Simulation summary

At the PBE+D3(BJ) level, B2NP [Cm] (remark: without LO-TO splitting) shows a maximum zone-center phonon frequency (no LO-TO splitting) of 1058 cm⁻¹.
According to PET-OMat-S (machine-learned potential), Cd5S3Te2 [R3m, #160] (remark: without LO-TO splitting) has a maximum zone-center phonon frequency (no LO-TO splitting) of 272 cm⁻¹.
At the GGA-PBEsol level, HfTiSO [P3m1, #156] (remark: without LO-TO splitting) shows a maximum zone-center phonon frequency (no LO-TO splitting) of 397 cm⁻¹.
According to GGA-PBEsol, NbCoPb [F-43m, #216] (+4.5% biaxial strain in the (110) plane) (remark: without LO-TO splitting) has a maximum zone-center phonon frequency (no LO-TO splitting) of 232 cm⁻¹.